InAlP₂ (P-4m2) at a substitutional C doping level of 1.4×10²¹/cm³ (12.5% of Al positions), ordered alloy, periodic array of neutral dopants, at the undoped r2SCAN lattice, site symmetry m, no spin-orbit coupling | TASK on r2SCAN geometries (remark: not checked against measurements; another form is close in energy, and other methods may prefer it; the valence band edge is ill-defined) | calculated average energy of the lowest minority-spin dopant band in the gap above the VB edge 0.07 eV | calculated bottom of the lowest minority-spin impurity band in the gap, above the valence band edge -0.18 eV | calculated lowest spin-minority gap impurity band, upper edge above the VBM 0.38 eV | occupied fraction of the lowest minority-spin defect band inside the band gap 100 % | PDOS weight on C of the lowest minority-spin in-gap impurity state 1 % | percentage of the lowest-energy minority-spin dopant-induced gap band residing on atoms next to carbon 47 %